Calculated properties

α-Ga$_2$O$_3$, Fe$_{\mathrm{i}}$ defect
functional: HSE06
distance from the Fe atom to its nearest neighbour, O (charge +4): 1.86 Å
distance from the Fe atom to its nearest neighbour, O (charge +3): 1.98 Å
distance from the Fe atom to its nearest neighbour, O (charge +2): 2.05 Å
distance from the Fe atom to its nearest neighbour, O (charge +1): 2.11 Å

cubic SrTiO$_3$ in #221, Fe$_{\mathrm{Sr}}$ defect
functional: r2SCAN
distance from the Fe atom to its nearest neighbour, O (charge -1): 2.07 Å
displacement of the Fe atom from the lattice site (charge -1): 1.02 Å

ordered Hf$_{0.5}$Zr$_{0.5}$O$_2$ in #65, Fe$_{\mathrm{Zr}}$ defect
functional: DD-RSH-CAM
remark: this charge state isn't settled
distance from the Fe atom to its nearest neighbour, O (charge +2): 1.93 Å
displacement of the Fe atom from the lattice site (charge +2): 0.00 Å
distance from the Fe atom to its nearest neighbour, O (charge +1): 1.93 Å
displacement of the Fe atom from the lattice site (charge +1): 0.24 Å
distance from the Fe atom to its nearest neighbour, O (charge -2): 2.14 Å
displacement of the Fe atom from the lattice site (charge -2): 0.00 Å

monoclinic ZrO2 in P21/c, Fe on Zr's site
functional: DD-RSH-CAM
distance from the Fe atom to its nearest neighbour, O (charge -1): 1.96 Å
displacement of the Fe atom from the lattice site (charge -1): 0.14 Å
distance from the Fe atom to its nearest neighbour, O (charge -2): 2.10 Å
displacement of the Fe atom from the lattice site (charge -2): 0.08 Å

cuprite Cu$_2$O, Fe$_{\mathrm{Cu}}$ defect
functional: HSE06
distance from the Fe atom to its nearest neighbour, O (charge +1): 1.85 Å
displacement of the Fe atom from the lattice site (charge +1): 0.00 Å
distance from the Fe atom to its nearest neighbour, O (charge 0): 1.85 Å
displacement of the Fe atom from the lattice site (charge 0): 0.00 Å

alpha-quartz SiO$_2$, Fe$_{\mathrm{Si}}$ defect
functional: HSE06
distance from the Fe atom to its nearest neighbour, O (charge +1): 1.69 Å
displacement of the Fe atom from the lattice site (charge +1): 0.06 Å
distance from the Fe atom to its nearest neighbour, O (charge 0): 1.73 Å
displacement of the Fe atom from the lattice site (charge 0): 0.08 Å
distance from the Fe atom to its nearest neighbour, O (charge -1): 1.83 Å
displacement of the Fe atom from the lattice site (charge -1): 0.14 Å

romarchite (SnO), Fe$_{\mathrm{i}}$ defect
functional: DD-RSH-CAM
remark: this charge state isn't settled
distance from the Fe atom to its nearest neighbour, O (charge +2): 2.02 Å

t-HfO$_2$, Fe$_{\mathrm{i}}$ defect
functional: DD-RSH-CAM
distance from the Fe atom to its nearest neighbour, O (charge +6): 1.79 Å
distance from the Fe atom to its nearest neighbour, O (charge +5): 1.89 Å
distance from the Fe atom to its nearest neighbour, O (charge +3): 1.93 Å
distance from the Fe atom to its nearest neighbour, O (charge +2): 1.98 Å
distance from the Fe atom to its nearest neighbour, O (charge +1): 2.11 Å
distance from the Fe atom to its nearest neighbour, O (charge 0): 2.09 Å

WO$_3$ in #14, Fe$_{\mathrm{W}}$ defect
functional: HSE06
remark: this charge state isn't settled
distance from the Fe atom to its nearest neighbour, O (charge +2): 1.67 Å
displacement of the Fe atom from the lattice site (charge +2): 0.91 Å
distance from the Fe atom to its nearest neighbour, O (charge +1): 1.65 Å
displacement of the Fe atom from the lattice site (charge +1): 0.52 Å
distance from the Fe atom to its nearest neighbour, O (charge -3): 1.86 Å
displacement of the Fe atom from the lattice site (charge -3): 0.05 Å

α-Al$_2$O$_3$ in #167, Fe$_{\mathrm{i}}$ defect
functional: HSE06
distance from the Fe atom to its nearest neighbour, O (charge +4): 1.84 Å
distance from the Fe atom to its nearest neighbour, O (charge +3): 1.88 Å
distance from the Fe atom to its nearest neighbour, O (charge +2): 1.94 Å
distance from the Fe atom to its nearest neighbour, O (charge +1): 2.05 Å
distance from the Fe atom to its nearest neighbour, O (charge 0): 2.11 Å
distance from the Fe atom to its nearest neighbour, O (charge -2): 2.11 Å

ZnInGaO$_4$ in #160, Fe$_{\mathrm{i}}$ defect
functional: DD-RSH-CAM
remark: the guest may have taken a host atom's site; this charge state isn't settled
distance from the Fe atom to its nearest neighbour, O (charge +3): 1.85 Å

wurtzite ZnO, Fe$_{\mathrm{Zn}}$ defect
functional: DD-RSH-CAM
remark: this charge state isn't settled
distance from the Fe atom to its nearest neighbour, O (charge +2): 1.88 Å
displacement of the Fe atom from the lattice site (charge +2): 0.01 Å
distance from the Fe atom to its nearest neighbour, O (charge +1): 1.88 Å
displacement of the Fe atom from the lattice site (charge +1): 0.01 Å

MgAl2O4 spinel in Fd-3m, Fe on Mg's site
functional: HSE06
distance from the Fe atom to its nearest neighbour, O (charge +1): 1.88 Å
displacement of the Fe atom from the lattice site (charge +1): 0.00 Å
distance from the Fe atom to its nearest neighbour, O (charge 0): 1.97 Å
displacement of the Fe atom from the lattice site (charge 0): 0.00 Å
distance from the Fe atom to its nearest neighbour, O (charge -1): 2.03 Å
displacement of the Fe atom from the lattice site (charge -1): 0.00 Å